Compound	Case	Method	Remark	Result
amorphous InGaZnO4 of low density (4.75 g/cm³)	O atom (bonded to 2 Ga and 1 Zn; 3.07 Å from the defect) at interstitial H (charge +1; as a hydroxyl; nearest metals Ga at 2.4 Å, In at 2.6 Å, Zn at 2.8 Å, Ga at 3.2 Å and Zn at 3.3 Å)	LAK on r2SCAN geometries	such values missed their lab check; a learned potential made the glass	oxygen-17 quadrupolar coupling C_Q 3.52 MHz
α-cristobalite SiO₂(101) with single silanols (one OH per surface Si) at 4.9 per nm²	reaction O-ZrCl3* + H2O + H2O → O-ZrCl2(OH)* + HCl + H2O (co-reactant's ligand exchange; following O-H* + ZrCl4 → O-ZrCl3* + HCl; the grafted Zr is bonded to one O and one OH of the surface), 1.63 nm² simulation cell	r2SCAN+rVV10	-	zero-point vibrational energy (ZPVE) correction to the barrier height, measured from the adsorbed state -0.18 eV; zero-point energy correction to the transition-state energy relative to the separated reactants 0.06 eV; zero-point correction to the co-adsorption energy of both molecules before reaction 0.24 eV; ΔZPE of reaction (separated reactants → separated products) -0.09 eV
a-HfO₂ slab with 6.7 surface OH per nm²	reaction O-H* + HfCl4 → O-HfCl3* + HCl at a full inhibitor layer of aniline (bound by aniline + OH* → C6H6N* + H2O; 4.2 per nm²), less one molecule per cell,, surface cell area 1.19 nm², p = 10 Pa	transition-state theory on ωB97M-V//r2SCAN+rVV10	not checked against measurements; from a constrained structure, not a true saddle; one patch of a glass that a learned potential made; the top may be a constrained point on the way into the layer; with estimated vibrations	log₁₀ of the net reaction rate per surface site (s⁻¹) at 150 °C, side reactions ignored 4.1; log₁₀ of the net reaction rate per surface site (s⁻¹) at 250 °C, side reactions ignored 3.5; log₁₀ of the net reaction rate per surface site (s⁻¹) at 350 °C, side reactions ignored 2.8
Ru(0001) surface with a 1/4 ML p(2×2) oxygen adlayer in hcp hollow sites	N atom (in C6H18N3Sn; bonded to 2 C and Sn; N-C 1.41 to 1.45 Å, N-Sn 2.12 Å) of reacted Sn(NMe2)4 (split into C6H18N3Sn (on Ru) and C2H6N (on Ru)), adsorption density 0.99 nm⁻²	r2SCAN+rVV10	other products may be lower	vertical position with respect to the top non-H surface atom prior to adsorption 2.2 Å